{"compound": "Al3Ir2RhHf3", "space_group": "P-62m, hexagonal", "method": "DFT (r2SCAN)", "Drude plasma frequency [eV]": 3.62, "r.m.s. Fermi speed [×10⁵ m/s]": 4.33, "resistivity–mean free path product (ρλ) [×10⁻¹⁶ Ω m²]": 18.0, "smallest principal plasma frequency [eV]": 2.45, "max. plasma freq. [eV]": 5.22, "resistivity scaling figure of merit ρλ for the best axis [×10⁻¹⁶ Ω m²]": 9.47}
{"compound": "Ga5NiY3", "space_group": "P-62m, hexagonal", "method": "DFT (r2SCAN)", "Drude plasma frequency [eV]": 2.69, "r.m.s. Fermi speed [×10⁵ m/s]": 4.53, "resistivity–mean free path product (ρλ) [×10⁻¹⁶ Ω m²]": 32.7, "smallest principal plasma frequency [eV]": 2.49, "max. plasma freq. [eV]": 2.78, "resistivity scaling figure of merit ρλ for the best axis [×10⁻¹⁶ Ω m²]": 32.0}
{"compound": "In4Ag3MgBa2", "space_group": "P-4m2, tetragonal", "method": "DFT (r2SCAN)", "Drude plasma frequency [eV]": 4.54, "r.m.s. Fermi speed [×10⁵ m/s]": 6.05, "resistivity–mean free path product (ρλ) [×10⁻¹⁶ Ω m²]": 15.0, "smallest principal plasma frequency [eV]": 3.60, "max. plasma freq. [eV]": 4.94, "resistivity scaling figure of merit ρλ for the best axis [×10⁻¹⁶ Ω m²]": 12.3}
{"compound": "Fe9YLa2", "space_group": "R-3m, rhombohedral", "method": "DFT (r2SCAN)", "Drude plasma frequency [eV]": 3.01, "r.m.s. Fermi speed [×10⁵ m/s]": 2.74, "resistivity–mean free path product (ρλ) [×10⁻¹⁶ Ω m²]": 17.4, "smallest principal plasma frequency [eV]": 2.87, "max. plasma freq. [eV]": 3.07, "resistivity scaling figure of merit ρλ for the best axis [×10⁻¹⁶ Ω m²]": 16.4}
{"compound": "Pd3MgH", "space_group": "Pm-3m, cubic", "method": "DFT (r2SCAN)", "Drude plasma frequency [eV]": 5.18, "r.m.s. Fermi speed [×10⁵ m/s]": 4.30, "resistivity–mean free path product (ρλ) [×10⁻¹⁶ Ω m²]": 9.76}
{"compound": "Ga4RhNi3Y2", "space_group": "P-4m2, tetragonal", "method": "DFT (r2SCAN)", "Drude plasma frequency [eV]": 4.56, "r.m.s. Fermi speed [×10⁵ m/s]": 4.69, "resistivity–mean free path product (ρλ) [×10⁻¹⁶ Ω m²]": 11.8, "smallest principal plasma frequency [eV]": 3.62, "max. plasma freq. [eV]": 4.96, "resistivity scaling figure of merit ρλ for the best axis [×10⁻¹⁶ Ω m²]": 9.66}
{"compound": "Sr2Au4Ge3Si", "space_group": "P-4m2", "method": "DFT (r2SCAN)", "Drude plasma frequency [eV]": 4.98, "r.m.s. Fermi speed [×10⁵ m/s]": 7.34, "resistivity–mean free path product (ρλ) [×10⁻¹⁶ Ω m²]": 15.3, "smallest principal plasma frequency [eV]": 4.05, "max. plasma freq. [eV]": 5.38, "resistivity scaling figure of merit ρλ for the best axis [×10⁻¹⁶ Ω m²]": 13.1}
{"compound": "Pd4RhY5", "space_group": "P4/mmm, tetragonal", "method": "DFT (r2SCAN)", "Drude plasma frequency [eV]": 5.38, "r.m.s. Fermi speed [×10⁵ m/s]": 6.42, "resistivity–mean free path product (ρλ) [×10⁻¹⁶ Ω m²]": 11.6, "smallest principal plasma frequency [eV]": 4.64, "max. plasma freq. [eV]": 5.71, "resistivity scaling figure of merit ρλ for the best axis [×10⁻¹⁶ Ω m²]": 10.1}
{"compound": "ordered Sn3AsTe0.5S1.5", "space_group": "C2/m, monoclinic", "method": "r2SCAN+rVV10", "Drude plasma frequency [eV]": 3.18, "r.m.s. Fermi speed [×10⁵ m/s]": 5.11, "resistivity–mean free path product (ρλ) [×10⁻¹⁶ Ω m²]": 26.6, "smallest principal plasma frequency [eV]": 2.61, "max. plasma freq. [eV]": 3.76, "resistivity scaling figure of merit ρλ for the best axis [×10⁻¹⁶ Ω m²]": 20.2}
{"compound": "RhSr3C4", "space_group": "C2/m, monoclinic", "method": "DFT (r2SCAN)", "Drude plasma frequency [eV]": 2.22, "r.m.s. Fermi speed [×10⁵ m/s]": 3.49, "resistivity–mean free path product (ρλ) [×10⁻¹⁶ Ω m²]": 38.0, "smallest principal plasma frequency [eV]": 1.94, "max. plasma freq. [eV]": 2.46, "resistivity scaling figure of merit ρλ for the best axis [×10⁻¹⁶ Ω m²]": 33.2}
{"compound": "Ga3RuV12", "space_group": "Pmmm, orthorhombic", "method": "DFT (r2SCAN)", "Drude plasma frequency [eV]": 2.32, "r.m.s. Fermi speed [×10⁵ m/s]": 1.56, "resistivity–mean free path product (ρλ) [×10⁻¹⁶ Ω m²]": 15.6, "smallest principal plasma frequency [eV]": 2.29, "max. plasma freq. [eV]": 2.34, "resistivity scaling figure of merit ρλ for the best axis [×10⁻¹⁶ Ω m²]": 15.3}
{"compound": "AgLa4C", "space_group": "C2/c, monoclinic", "method": "DFT (r2SCAN)", "Drude plasma frequency [eV]": 1.94, "r.m.s. Fermi speed [×10⁵ m/s]": 2.02, "resistivity–mean free path product (ρλ) [×10⁻¹⁶ Ω m²]": 28.4, "smallest principal plasma frequency [eV]": 1.78, "max. plasma freq. [eV]": 2.11, "resistivity scaling figure of merit ρλ for the best axis [×10⁻¹⁶ Ω m²]": 24.1}
{"compound": "NpNiBaSe3", "space_group": "Cmcm, orthorhombic", "method": "r2SCAN+rVV10", "Drude plasma frequency [eV]": 1.32, "r.m.s. Fermi speed [×10⁵ m/s]": 2.09, "resistivity–mean free path product (ρλ) [×10⁻¹⁶ Ω m²]": 63.0, "smallest principal plasma frequency [eV]": 0.63, "max. plasma freq. [eV]": 1.68, "resistivity scaling figure of merit ρλ for the best axis [×10⁻¹⁶ Ω m²]": 38.5}
{"compound": "InPt4Ce", "space_group": "F-43m, cubic", "method": "DFT (r2SCAN)", "Drude plasma frequency [eV]": 2.73, "r.m.s. Fermi speed [×10⁵ m/s]": 2.37, "resistivity–mean free path product (ρλ) [×10⁻¹⁶ Ω m²]": 19.2}
{"compound": "ordered Sr1.5Ca0.5Mg", "space_group": "P4/mmm, tetragonal", "method": "DFT (r2SCAN)", "Drude plasma frequency [eV]": 3.65, "r.m.s. Fermi speed [×10⁵ m/s]": 4.60, "resistivity–mean free path product (ρλ) [×10⁻¹⁶ Ω m²]": 18.7, "smallest principal plasma frequency [eV]": 3.34, "max. plasma freq. [eV]": 3.79, "resistivity scaling figure of merit ρλ for the best axis [×10⁻¹⁶ Ω m²]": 17.9}
{"compound": "RhTbGe2", "space_group": "Immm, orthorhombic", "method": "DFT (r2SCAN)", "Drude plasma frequency [eV]": 3.20, "r.m.s. Fermi speed [×10⁵ m/s]": 5.45, "resistivity–mean free path product (ρλ) [×10⁻¹⁶ Ω m²]": 27.1, "smallest principal plasma frequency [eV]": 1.88, "max. plasma freq. [eV]": 4.79, "resistivity scaling figure of merit ρλ for the best axis [×10⁻¹⁶ Ω m²]": 12.7}